DFT results

orthorhombic antipolar Hf<sub>0.5</sub>Zr<sub>0.5</sub>O<sub>2</sub> (space group No. 61, Pbca) containing barium on 3.12% of its cation sites and charge-balancing oxygen vacancies on 1.56% of its O sites, clamped to the polar phase's (111) plane at -2% biaxial strain, in its own lowest orientation, one quasi-random Zr16Hf15BaO63 cell / r2SCAN+rVV10 / effective coordination number (ECN) of O: 3.3 / average bond distance of O to its bonded neighbors: 2.125 angstrom
HfO<sub>2</sub>:(Sc,V) in the polar Pca2₁ phase, on 3.12% and 3.12% of cation sites respectively, stress-free, one quasi-random Hf30ScVO64 cell / r2SCAN+rVV10 / effective coordination number (ECN) of O: 3.3 / average bond distance of O to its bonded neighbors: 2.113 angstrom
orthorhombic antipolar Hf<sub>0.5</sub>Zr<sub>0.5</sub>O<sub>2</sub> (space group No. 61, Pbca) containing gadolinium on 12.5% of its cation sites and charge-balancing oxygen vacancies on 3.12% of its O sites, clamped to the polar phase's (111) plane at +2% biaxial strain, in its own lowest orientation, one quasi-random Hf14Zr14Gd4O62 cell / r2SCAN+rVV10 / effective coordination number (ECN) of O: 3.3 / average bond distance of O to its bonded neighbors: 2.157 angstrom
tin-doped Hf<sub>0.5</sub>Zr<sub>0.5</sub>O<sub>2</sub>, antipolar orthorhombic phase (Pbca), dopant concentration 6.25% of cation sites, clamped to the polar phase's (111) plane at 0% biaxial strain, in its own lowest orientation, one quasi-random Hf15Zr15Sn2O64 cell / r2SCAN+rVV10 / effective coordination number (ECN) of O: 3.5 / average bond distance of O to its bonded neighbors: 2.141 angstrom
polar orthorhombic (Pca21) HfO2 with Al on 6.25% of the cation sites and Ta on 6.25% of the cation sites, clamped to the polar phase's (001) plane at 0% biaxial strain, in its own lowest orientation, one quasi-random Hf28Al2Ta2O64 cell / r2SCAN+rVV10 / effective coordination number (ECN) of O: 3.3 / average bond distance of O to its bonded neighbors: 2.105 angstrom
strontium- and tantalum-codoped HfO<sub>2</sub>, space group Pbcn (No. 60), cation-site fractions 3.12% Sr and 6.25% Ta, stress-free, one quasi-random Hf29Ta2SrO64 cell / r2SCAN+rVV10 / effective coordination number (ECN) of O: 2.8 / average bond distance of O to its bonded neighbors: 2.075 angstrom
vacancy-compensated Zr-doped rocksalt Zn<sub>0.67</sub>Mg<sub>0.33</sub>O (Zr on 2.08% and vacancies on 2.08% of all cation sites), stress-free, one quasi-random Zn30Mg16ZrO48 cell / r2SCAN+rVV10 / effective coordination number (ECN) of O: 5.8 / average bond distance of O to its bonded neighbors: 2.116 angstrom
antipolar orthorhombic (Pbca) HfO<sub>2</sub> co-doped with 6.25 cat.% Sc and 6.25 cat.% V, stress-free, one quasi-random Hf28Sc2V2O64 cell / r2SCAN+rVV10 / effective coordination number (ECN) of O: 3.4 / average bond distance of O to its bonded neighbors: 2.108 angstrom
vacancy-compensated Sr-doped Pca2₁ Hf<sub>0.5</sub>Zr<sub>0.5</sub>O<sub>2</sub>, Sr on 3.12% of cation sites and vacancies on 1.56% of O sites, clamped to the polar phase's (111) plane at 0% biaxial strain, in its own lowest orientation, one quasi-random Zr16Hf15SrO63 cell / r2SCAN+rVV10 / effective coordination number (ECN) of O: 3.4 / average bond distance of O to its bonded neighbors: 2.137 angstrom
polar orthorhombic (Pca21) Hf0.5Zr0.5O2 with Be on 3.12% of the cation sites and compensating vacancies on 1.56% of the O sites, clamped to the polar phase's (111) plane at +2% biaxial strain, in its own lowest orientation, one quasi-random Zr16Hf15BeO63 cell / r2SCAN+rVV10 / effective coordination number (ECN) of O: 3.2 / average bond distance of O to its bonded neighbors: 2.114 angstrom
tetragonal (P42/nmc) Hf0.75Zr0.25O2 with Y on 12.5% of the cation sites and compensating vacancies on 3.12% of the O sites, stress-free, one quasi-random Hf21Zr7Y4O62 cell / r2SCAN+rVV10 / effective coordination number (ECN) of O: 3.5 / average bond distance of O to its bonded neighbors: 2.165 angstrom
antipolar orthorhombic (Pbca) HfO<sub>2</sub> co-doped with 6.25 cat.% Mg and 12.5 cat.% Nb, stress-free, one quasi-random Hf26Nb4Mg2O64 cell / r2SCAN+rVV10 / effective coordination number (ECN) of O: 3.4 / average bond distance of O to its bonded neighbors: 2.115 angstrom